DFT results

According to PBEsol, Pt substituting for Ru (next to 4 Co, 4 Cu and 4 Ru) in Ru3Co2NiCu2 (space group C222) (1 in 12) (remark: doubtful) has a density of states within about 0.4 eV of the Fermi level of 1.324 states/eV per atom, a spin polarisation near the Fermi level of -11.05 %, a net spin moment of the cell of 8.162 μB and a largest spin moment on one atom of 1.060 μB.